Computed values

According to DFT-PBE, substitutional Sr on the La site (Sr_La) in LaPd₂Sb₂ [#129] (1 out of 6) (remark: doubtful: it includes the strain energy of another functional's geometry) has a substitution energy of 0.36 eV.